r2SCAN meta-GGA run on Ge, P–vacancy pair (E center), minimum-energy configuration at every charge state (remark: the spin is unsure) finished: E(−1/−2) - E_VBM = 0.29 eV, pressure coefficient of ε(-1/-2) − EV = -1 meV/GPa, pressure coefficient of the energy separation from the (-1/-2) level up to the CBM = 47 meV/GPa
ωB97M-V/C-PCM//B3LYP-D4 with no outer waters run on aqueous complexation reaction Fe(C2H3O2)2(H2O)4⁺ + C2H3O2⁻ = Fe(C2H3O2)3(H2O)3⁰ + H2O, ligand, in any protonation state: acetate (remark: the same calculation in ωB97M-V/SMD missed its lab check) finished: log10 K_assoc at T = 25 °C = 14.9
r2SCAN+rVV10 run on a 5-atom Pt cluster on θ-TaN(0001), with a full layer of NH in the places of the next N, unreacted with the surface (remark: this method missed its lab check; a lower flat form between the capping groups may have been missed; a larger cell may hold a lower, longer shape; rests on an intact structure that is metastable against reacting with the surface; the program warned about an electronic state; the slab's magnetism may be an artefact; an idealized termination) finished: total energy difference, heaped or upright configuration minus flat-lying configuration = -1.45 eV
detailed balance with unit sticking on rev-vdW-DF2 run on Al/Ru-terminated RuAl(110) with adsorbed CH3NH2 (remark: this method missed its lab check on binding energies) finished: log10 of the rate constant for desorption in s⁻¹ at 200 °C = 4.3, log10 of the rate constant for desorption in s⁻¹ at 300 °C = 6.4, log10 of the rate constant for desorption in s⁻¹ at 400 °C = 7.8
r2SCAN meta-GGA run on Cl-doped cubic SrTiO3 (Pm-3m) with 2.08% of the O sites substituted (1.0×10²¹ cm⁻³), neutral dopants in a periodic supercell, undoped r2SCAN lattice parameters, without SOC (remark: not checked against measurements; forms that distort the whole host were lower) finished: host-core-aligned shift of the valence band maximum (VBM) with doping = -0.051 eV, Bloch spectral weight of the VB edge = 96 %, projection of the VBM state onto Cl = 1.1 %, energy shift of the bottom of the conduction band on doping, with the cores of the host atoms lined up = 0.059 eV, spectral weight retained by the conduction band edge = 96 %, proportion of the CBM wavefunction residing on Cl = 0.2 %
PW6B95-D3(BJ)//ωB97X-D3(BJ) run on gas-phase ligand-exchange reaction SiF2(CH3)2 + Al(CH3)3 → SiF(CH3)3 + Al(CH3)2F (remark: not checked against measurements) finished: ΔHr(T = 298 K) = -41.5 kJ mol⁻¹
DD-r2SCAN run on monoclinic HfO2 (P21/c), Ti on Hf's site next to interstitial N, net spin 0 μB at charge +3 and 1 μB at charge +2, in a metastable form at charge +2 (remark: it has rearranged away from the named sites) finished: ΔQ in the one-dimensional configuration coordinate diagram (+3/+2) = 1.95 amu^½ Å, largest shift in atomic position between the relaxed +3 and +2 charge states = 0.14 Å
HSE06 on r2SCAN geometries run on amorphous gallium-zinc oxide (1:2 Ga:Zn), Zn atom (bonded to 3 O; to 4 O without the defect; 1.84 Å from the defect) at an O vacancy (charge 0; the missing O was bonded to 1 Ga and 3 Zn; nearest metals Zn at 1.4 Å, Zn at 1.8 Å, Zn at 1.8 Å, Ga at 3.2 Å and Zn at 3.2 Å) (remark: such values missed their lab check; a learned potential made the glass; includes a lasting rearrangement of the glass) finished: ⁶⁷Zn quadrupolar coupling constant C_Q = -16.0 MHz